Simulation summary

the aqueous cleavage of the Si-C bond of Si(OH)3-CF3 (a cluster model of a low-k film, as made or after a plasma) by acid hydrolysis with H3O⁺, 3 further explicit waters, etchant at 1 mol/L, associative path / r²SCAN-D4/SMD//B3LYP-D4 (remark: this method missed its lab check; probably too high, as the hydronium must stay beside the bond) / ΔG‡(25 °C, largest rise from reactants or any earlier minimum): 144.6 kJ/mol / log10 of the Eyring rate constant per bond (s⁻¹) at 25 °C and 1 M etchant: -12.5
oxidation of the Ge-Si linkage of the cluster GeH(SiH3)(OH)-SiH3, modelling SiGe, by aqueous CH₃COOOH in the presence of HF, alternative pathway (not the lowest found), stepwise oxidation, +3 explicit H2O, 1 M etchant preassociated / LC-ωPBE-D3(BJ)/SMD//B3LYP-D4 (remark: this method missed its lab check; ωB97M-V's barriers for Ge and SiGe are far above those from measured etch rates) / ΔG‡(25 °C, largest rise from reactants or any earlier minimum): 99.4 kJ/mol
H3O⁺-assisted hydrolysis of Al(OH)2(H2O)–AsH2 (a cluster mimicking AlAs) at the Al–As bond in water, 3 additional explicit waters, 1 M etchant, alternative (not the lowest) path, hydrolysis / ωB97M-V/C-PCM//B3LYP-D4 (remark: this method missed its lab check; the metal has fewer neighbors than in many solids, so may react far more easily than its film; the metal may hold too few waters; ωB97M-V's barriers on metals are below measured ones) / ΔG‡(25 °C, largest rise from reactants or any earlier minimum): 55.5 kJ/mol
the aqueous cleavage of the Si-N bond of Si(OH)3-NHSi(NH2)3 (a cluster model of silicon nitride) by OH⁻, 3 further explicit waters, etchant at 1 mol/L, an alternative to the lowest path found, associative path / PBE0-D3(BJ)/SMD//B3LYP-D4 (remark: this method missed its lab check; ωB97M-V's Si-N barriers are far below those from measured etch rates) / ΔG‡(25 °C, largest rise from reactants or any earlier minimum): 53.2 kJ/mol
the aqueous cleavage of the Si-N bond of Si(CH3)(NH2)2-NHSiH3 (a cluster model of SiCN) by HO2⁻ (keeping its O-O bond), 3 further explicit waters, etchant at 1 mol/L, associative path / r²SCAN-D4/SMD//B3LYP-D4 (remark: this method missed its lab check; ωB97M-V's Si-N barriers are far below those from measured etch rates) / ΔG‡(25 °C, largest rise from reactants or any earlier minimum): 59.8 kJ/mol / log10 of the Eyring rate constant per bond (s⁻¹) at 25 °C and 1 M etchant: 2.3
aqueous H3PO4 plus H3O⁺ cleavage of the Si-O bond at Si(OH)2-O in the strained SiO2 ring model Si(OH)2O(SiH2O)2, extra explicit H2O: 3, etchant: 1 mol/L, preassociated, mechanism: associative, path: alternative to lowest found / r²SCAN-D4/SMD//B3LYP-D4 (remark: this method missed its lab check) / ΔG‡(25 °C, largest rise from reactants or any earlier minimum): 76.1 kJ/mol
aqueous cleavage of the Si-Sb bond of SiH2(OH)-SbH2 (a cluster model of antimony-doped silicon) by water (helped by NH3), explicit solvation by 3 further H2O, 1 mol dm⁻³ etchant, by an associative mechanism / LC-ωPBE-D3(BJ)/SMD//B3LYP-D4 (remark: this method missed its lab check) / ΔG‡(25 °C, largest rise from reactants or any earlier minimum): 56.4 kJ/mol / log10 of the Eyring rate constant per bond (s⁻¹) at 25 °C and 1 M etchant: 2.9
the aqueous cleavage of the Ti-O bond of Ti(OH)3-OTi(OH)3 (a cluster model of TiO2) by HF with H3O⁺, 3 further explicit waters, etchant at 1 mol/L, its parts already together, a path on which the metal first binds the new group / ωB97M-V/C-PCM//B3LYP-D4 (remark: this method missed its lab check; rough, as its top isn't a saddle; the metal has fewer neighbors than in many solids, so may react far more easily than its film; the metal may hold too few waters; ωB97M-V's barriers on metals are below measured ones; forms with a further bridge, which can be much lower, were left out) / ΔG‡(25 °C, largest rise from reactants or any earlier minimum): 81.4 kJ/mol / common logarithm of the transition-state theory (TST) rate per bond per second with 1 molar pre-associated etchant at 25 °C: -1.5